{"formula": "YAgSe2", "sg": "P3m1", "xc": "PET-OMAD-S+D3(BJ) (machine-learned potential)", "atomic volume [Å³ per atom]": 24}
{"formula": "Pb3SSe2", "sg": "Immm", "case": "(001) surface, film 19.2 angstroms in thickness", "xc": "PET-OMat-S (machine-learned potential)", "γ_surf [J m⁻²]": 0.3}
{"formula": "GdEuO2", "sg": "R3m", "case": "(11-20) surface, film 3.8 angstroms in thickness", "xc": "DFT-PBE", "remark": "doubtful", "average DOS within approximately ±0.2 eV of the Fermi level [states/eV per atom]": 1.130, "degree of spin polarisation around EF [%]": 3.08}
{"formula": "GaAs", "case": "slab model of the (110) surface, approx. thickness 10 Å, P instead of the outermost As", "xc": "DFT-PBEsol", "electron affinity [eV]": 4.4}